r2SCAN gives palmierite-type Sr₃(PO₄)₂ an electron density of states mass of 0.48 m_e, an effective density of conduction states at 300 K of 8.2e+18 per cm³, a distance to the next conduction band of 0.41 eV, a hole mass of 3.0 m_e, a hole density of states mass of 5.4 m_e and an effective density of valence states at 300 K of 3.1e+20 per cm³.
r2SCAN gives Au₉InBi₂ (space group P1̄) a states at Fermi level with spin-orbit coupling of 0.32 per eV per atom.
r2SCAN gives Ni₁₂Pt₃Cu (space group P4/mmm) a plasma frequency of 5.12 eV, a rms Fermi velocity of 3.21 ×10⁵ m/s, a resistivity times mean free path of 8.60 ×10⁻¹⁶ Ω m², a lowest plasma frequency of 4.73 eV, a highest plasma frequency of 5.30 eV and a resistivity times mean free path along best axis of 7.61 ×10⁻¹⁶ Ω m².
r2SCAN predicts that YAgGa₃ (space group I4̄m2) has an electrons per atom (filled shells, Y 4d) of 2.1, a band centre from the Fermi level (filled shells, Y 4d) of -2.42 eV, an electrons per atom (filled shells, Ag 4d) of 9.7, a band centre from the Fermi level (filled shells, Ag 4d) of -5.71 eV, an electrons per atom (filled shells, Ga 4s) of 1.0 and a band centre from the Fermi level (filled shells, Ga 4s) of -7.40 eV.
r2SCAN+SOC predicts that Rb₇H₅S (space group Cmcm) has a valence spin splitting of 0.00 meV, a valence spin splitting coefficient α of 0.00 eV Å, a conduction spin splitting of 0.00 meV and a conduction spin splitting coefficient α of 0.00 eV Å.
r2SCAN predicts that TaRu₂Zn (space group Fm3̄m) has an absorption of a small sphere in water (400 to 700 nm) of 7.0 μm²/μm³ and an absorption of a small sphere in water (700 to 1350 nm) of 6.4 μm²/μm³.
r2SCAN+U gives MgZnV4O10 (space group Amm2) an energy above hull of 25 meV/atom and a density of 3.71 g/cm³.
r2SCAN gives CaY₂CBi (space group P4/mmm) an elastic constant (C11) of 166 GPa, an elastic constant (C12) of 32.5 GPa, an elastic constant (C13) of 30.0 GPa, an elastic constant (C33) of 115 GPa, an elastic constant (C44) of 45.9 GPa and an elastic constant (C66) of 56.5 GPa.
r2SCAN predicts that K₂CaHgF₆ (space group P2₁/c) has a field gradient Vzz (K) of -1.19 ×10²¹ V/m², a field gradient's asymmetry (K) of 0.23, a quadrupole coupling size (K) of 1.73 MHz, a highest NQR line (K) of 0.874 MHz, a field gradient Vzz (Ca) of 0.40 ×10²¹ V/m² and a field gradient's asymmetry (Ca) of 0.69.
r2SCAN gives NiRh₄Pt₇ (space group P3̄m1) a net magnetic moment of 0.4 μB/atom.
HSE06 gives CdMnH2F8 (space group C2/m) a computed band gap of 5.0 eV.
r2SCAN gives HfTaAl₂ (space group P4/mmm) a wavelength (dip in reflectance) of 450 nm and a reflectance (dip in reflectance) of 44 %.
r2SCAN+rVV10 gives Cs3Np2ZrSe6 (space group C2/m) a largest spin moment within a sphere of 3.76 μB.
r2SCAN predicts that Ba₃Mg₂In₇ (space group R3̄m) has a mean Bader charge (Ba) of 1.12 e, a mean Bader charge (Mg) of 1.32 e and a mean Bader charge (In) of -0.86 e.
r2SCAN+U+rVV10 gives KSrMnI5 (space group C2/c) a net magnetic moment of 0.0 μB/atom.
r2SCAN+rVV10 predicts that Sc5MgSb6 (space group C2/m) has a reflectance (450 nm) of 43 %, a reflectance (550 nm) of 43 %, a reflectance (633 nm) of 42 % and a reflectance (650 nm) of 43 %.
r2SCAN predicts that Ru₂GeSi (space group P4/mmm) has an electrons per atom (filled shells, Si 3p) of 2.5 and a band centre from the Fermi level (filled shells, Si 3p) of -5.39 eV.
r2SCAN predicts that the 99Ru Mössbauer spectrum of V2RuIr (space group Cmcm) has an isomer shift against Ru metal (Ru) of 0.00 mm/s, a quadrupole coupling (Ru) of -0.15 mm/s, a field gradient Vzz (Ru) of -1.96 ×10²¹ V/m² and a field gradient's asymmetry (Ru) of 0.93.
r2SCAN gives Ca₇VN₆ (space group Pbcn) an electron mass (along a) of 4.3 m_e, an electron mass (along b) of 4.6 m_e and an electron mass (along c) of 9.4 m_e.
r2SCAN predicts that ScHf₂Al₆ (space group P6/mmm) has a plasma frequency of 4.43 eV, a rms Fermi velocity of 6.31 ×10⁵ m/s, a resistivity times mean free path of 16.2 ×10⁻¹⁶ Ω m², a lowest plasma frequency of 2.86 eV, a highest plasma frequency of 6.53 eV and a resistivity times mean free path along best axis of 7.88 ×10⁻¹⁶ Ω m².
r2SCAN+rVV10 predicts that C₁₂H₈CdN₂O₃S₂ (space group P1̄) has a gap slope with pressure of 19.4 meV/GPa, a computed gap slope with log volume of -0.41 eV, a computed least direct gap slope with log volume of -0.48 eV and a hydrostatic bulk modulus of 21.1 GPa.
r2SCAN predicts that Mn₃Fe₃Ga₂ (space group Pmmm) has a shear modulus of 63.5 GPa, a Young's modulus of 162 GPa, a Poisson ratio of 0.28, a density of 7.50 g/cm³, a hydrostatic bulk modulus of 122 GPa and a universal anisotropy index of 3.8.
r2SCAN gives CuAu₃Al (space group C2/m) a mean Bader basin volume (Cu) of 11.4 Å³, a mean Bader basin volume (Au) of 20.7 Å³ and a mean Bader basin volume (Al) of 6.9 Å³.
r2SCAN gives Sc₅Co₂Ni (space group I4/mcm) a states at the Fermi level of 0.66 per eV per atom.